| Crystal | Space group | Functional | Principal EFG component Vzz at the Ca site [×10²¹ V/m²] | EFG asymmetry parameter η at the Ca site | abs(CQ) for Ca [MHz] | Position of the highest-frequency peak in the calcium NQR spectrum [MHz] | Principal EFG component Vzz at the Ag site [×10²¹ V/m²] | EFG asymmetry parameter η at the Ag site |
|---|---|---|---|---|---|---|---|---|
| Ca2Pd3AgAl4 | P-4m2 | DFT-r2SCAN | 0.87 | 0.23 | 0.855 | 0.182 | 7.65 | 0.00 |